DFT results

When a (1 1 0) slab of IrRh3 (space group No. 47) (10.9 Å film) is calculated with hybrid DFT (HSE06) (remark: doubtful: it includes the strain energy of another functional's geometry), the surface energy is 2.42 J/m2.
We ran r²SCAN+SOC on ordered Ga0.8Al0.2P0.2Sb0.8 (space group No. 160) and found that its density of states within about 0.4 eV of the Fermi level is 0.032 states/eV per atom.